formula	space group	theory	result
Mg4BeSe2Te3	Imm2	DFT-r2SCAN	volume 28.4 Å³/atom
KLi2F3	I4/mmm	r2SCAN-L	theoretical band gap 7.60 eV